When a neutral Sn vacancy defect (VSn) (site 2 of 2) in trigonal TiSn<sub>3</sub>Se<sub>8</sub> in P-3m1, No. 164 (36-atom supercell) is calculated with PBE+D3(BJ), the mean outward relaxation of the nearest neighbours around the defect is -0.317 angstrom and the greatest distance moved by any host atom is 0.784 angstrom.
We ran rev-vdW-DF2 on a two-dimensional crystal of orthorhombic CoSBr in Pmmn, No. 59 (4-layer) and found that its D(E) averaged from about 0.2 eV below to about 0.2 eV above E<sub>F</sub> is 0.298 states/eV per atom.
When the (110) surface of LiBeIrCu in F-43m (5.9 Å film) is calculated with PBE, the D(E) averaged from about 0.2 eV below to about 0.2 eV above E<sub>F</sub> is 0.415 states/eV per atom.
When a two-dimensional crystal of rhombohedral GeBi<sub>2</sub>Te<sub>4</sub> in R3m, No. 160 (2-layer) is calculated with rVV10 (remark: doubtful), the work function is 5.46 eV.
We ran PBEsol on monoclinic IrCoGeSi (001) in P2<sub>1</sub>, No. 4 (14.3 Å slab) (remark: doubtful: it includes the strain energy of another functional's geometry) and found that its γ<sub>surf</sub> is 1.81 J m-2.
When MnP-type PtGe (001) in Pnma, No. 62 (9.1 Å slab) is calculated with SevenNet-l3i5 (machine-learned potential), the γ<sub>surf</sub> is 0.88 J m-2.
When a Cd substitutional on Ga (CdGa) (next to 1 As and 3 Sb) in trigonal Ga<sub>3</sub>AsSb<sub>2</sub> in P3m1, No. 156 (sublattice concentration 1/12) is calculated with PBE, the D(E) averaged from about 0.4 eV below to about 0.4 eV above E<sub>F</sub> is 0.133 states/eV per atom.
When monoclinic W<sub>2</sub>MoC<sub>3</sub> in Cm, No. 8 is calculated with r2SCAN, the ΔH<sub>f</sub> is -0.21 eV/atom.
When orthorhombic HfZr<sub>2</sub>CN<sub>2</sub> in Immm, No. 71 is calculated with SevenNet-l3i5 (machine-learned potential), the volume per atom is 12.4 Å³/atom.
We ran PBEsol on an As substitutional on Bi (AsBi) (site 1 of 2) in rhombohedral Au<sub>2</sub>InSnBi<sub>2</sub> in R3m, No. 160 (12.5% As doping) and found that its cell parameter a is 4.689 angstrom, its c-axis length is 24.29 angstrom, its doped-site bond distance d<sub>avg</sub>, averaged over the 4 nearest neighbours is 2.777 angstrom and its volume change per atom is -1.878 %.
We ran RPBE on the (110) surface of TiNbRu2 in P4/mmm (6.5 Å film) and found that its work function is 4.05 eV.
When rhombohedral Mg<sub>2</sub>GeSiO<sub>6</sub> in R3, No. 146 is calculated with r2SCAN, the computed widest gap in the density of states around E<sub>F</sub> is 5.123 eV and the computed energy gap between occupied and unoccupied states is 5.123 eV.